Calculations on PdPtSn2S8 (P-1) (+3.6% biaxial strain in the (100) plane, other dimensions held) with PET-MAD-S 1.6+D3(BJ) (machine-learned potential) yield an elastic strain energy of 30.94 meV per atom and an average in-plane normal stress (+ tensile, − compressive) of 6.225 GPa.

With MACE-MPA-0 (machine-learned potential), we obtain for ZrSc3Au4 (I4mm) a ΔHf of -0.61 eV/atom.

With DD-r2SCANH, we obtain for N1 Nb1 O2 Sr1 (P4mm) a calculated E_gap of 3.41 eV. In experiments on N1 Nb1 O2 Sr1 (phase not stated), the band gap is 1.8 eV.

Calculations on Cd4 S3 Te1 (Cm) (-1.5% [100] uniaxial strain) with DFT (r2SCAN) yield a calculated E_gap of 0.90 eV.

Calculations on Rb2VMnF6 (Fm-3m) with PBEsol+SOC yield a magnetization M of 0.20 μB per atom.

With DD-r2SCANH, we obtain for dry ice (carbon dioxide) a calculated minimum direct band gap of 12.23 eV.

With DFT (r2SCAN), we obtain for Cu1 Ga1 Ni2 (P4/mmm) (with the lattice vectors of Pt₂CuGa) a magnetization M of 0.00 μB per atom.

With MACE-MPA-0 (machine-learned potential), we obtain for Br1 I1 Li4 O1 (I4mm) a ΔHf of -1.67 eV/atom.